Relaxed structures from a DFT study of the etch step *AgCl + *Cl → AgCl2(g) (the Ag is an adatom, and takes Cl from the terrace) on Ag(111) with 3.5 Cl per nm² on its terrace

They can include metastable forms and reference structures, such as a clean host or a free molecule. Learned potentials proposed many of the starting structures, and made any amorphous part.

A molecule (AgCl2, net moment 1 μB), relaxed in r2SCAN+rVV10:
3
AgCl2
Ag 0 0.001 0.003
Cl -2.171 -0.589 0.006
Cl 2.171 0.588 -0.009
